DFT results

Formula  Space group  observed  Theory  Remark  Bulk over shear modulus  Longitudinal sound speed [km/s]  Transverse sound speed [km/s]  Mean sound speed [km/s]  Debye temperature [K]  Minimum lattice thermal conductivity [W/(m K)]
rock-salt LaSb  Fm-3m  Debye temperature 211 K  r²SCAN+rVV10  -  1.70  4.06  2.33  2.59  236  0.45
ScPS4  P-1  -  r²SCAN+rVV10  -  1.62  4.12  2.40  2.66  283  0.63
CuNi2(PO4)2  P21/c  -  r²SCAN+U  -  1.86  6.46  3.61  4.02  541  1.6
TiMn2P12  C2/c  -  DFT (r2SCAN)  -  1.17  8.33  5.27  5.80  701  1.7
NiMn4O8  C2/m  -  r²SCAN+U  -  1.60  6.25  3.65  4.05  538  1.5
HfZrFeRu  F-43m  -  DFT (r2SCAN)  metallic, and in good metals electrons carry most of the heat  2.23  5.05  2.67  2.99  349  0.89
SrMgCo2Ge2  P-3m1  -  DFT (r2SCAN)  metallic, and in good metals electrons carry most of the heat  1.33  4.95  3.03  3.35  378  0.88
LaPtF7  P21/c  -  DFT (r2SCAN)  -  1.80  3.60  2.03  2.26  269  0.68
Y5AgAl4  P4/mmm  -  DFT (r2SCAN)  metallic, and in good metals electrons carry most of the heat  1.85  4.98  2.79  3.11  323  0.72
SmOs2Si2  I4/mmm  -  DFT (r2SCAN)  metallic, and in good metals electrons carry most of the heat  1.76  5.06  2.87  3.20  370  0.91
BiMnIn2S6  P-1  -  DFT (r2SCAN)  -  2.81  4.19  2.06  2.31  238  0.55
Nb2IrSi2  C2/m  -  DFT (r2SCAN)  metallic, and in good metals electrons carry most of the heat  2.15  6.22  3.33  3.72  447  1.2
Mg8Rh2Ga  C2/m  -  DFT (r2SCAN)  metallic, and in good metals electrons carry most of the heat  2.05  5.09  2.77  3.09  349  0.85
Pa2SnS6  C2/c  -  r²SCAN+rVV10  -  2.37  2.59  1.34  1.51  147  0.32
Zr4Ir  I4/m  -  DFT (r2SCAN)  metallic, and in good metals electrons carry most of the heat  2.47  4.47  2.29  2.56  277  0.66
LaPd3Pt2  P6/mmm  -  DFT (r2SCAN)  metallic, and in good metals electrons carry most of the heat  2.81  4.30  2.11  2.37  267  0.68
Sc2Pd4CuSn  R-3m  -  DFT (r2SCAN)  metallic, and in good metals electrons carry most of the heat  5.87  4.39  1.64  1.86  218  0.66
VCrAlC  P-6m2  -  DFT (r2SCAN)  metallic, and in good metals electrons carry most of the heat  1.23  8.33  5.20  5.73  754  2.0
β-MgMoO4  C2/m  -  DFT (r2SCAN)  -  2.73  6.05  3.00  3.37  422  1.2
Sc2PdGe  P21/m  -  DFT (r2SCAN)  metallic, and in good metals electrons carry most of the heat  1.94  5.43  3.00  3.35  373  0.89
Y3Rh2Si4  C2/m  -  DFT (r2SCAN)  metallic, and in good metals electrons carry most of the heat  1.79  5.92  3.35  3.72  418  1.0
Dy2Tc2O7  Fd-3m  -  DFT (r2SCAN)  -  2.01  6.61  3.61  4.03  523  1.5
ZrAs2O7  P21/c  -  DFT (r2SCAN)  -  0.64  3.71  2.64  2.86  338  0.79
TiMoB3  Cmcm  -  DFT (r2SCAN)  metallic, and in good metals electrons carry most of the heat  1.22  9.78  6.11  6.73  956  2.8
Ti3VC2  Imma  -  DFT (r2SCAN)  metallic, and in good metals electrons carry most of the heat  1.62  8.69  5.06  5.61  718  1.9
Sc2MgAg2Au2In  P-4m2  -  DFT (r2SCAN)  metallic, and in good metals electrons carry most of the heat  3.06  3.93  1.88  2.11  236  0.61
BaMo2O2(P2O7)2  P21/c  -  r²SCAN+U  -  2.09  5.62  3.04  3.39  426  1.2
La3Nb2N6  I4/mmm  -  DFT (r2SCAN)  metallic, and in good metals electrons carry most of the heat  1.99  6.37  3.50  3.90  468  1.2
Ti3O5F  P-1  -  r²SCAN+U  -  2.02  8.51  4.65  5.18  697  2.0
ZnFeGeO4  P4122  -  r²SCAN+U  -  2.44  6.95  3.58  4.00  543  1.6
AgGa4Sn  C2/m  -  DFT (r2SCAN)  metallic, and in good metals electrons carry most of the heat  5.70  3.28  1.24  1.40  152  0.42
Ti3V3Pd2  Pmm2  -  DFT (r2SCAN)  metallic, and in good metals electrons carry most of the heat  2.13  5.93  3.18  3.56  430  1.1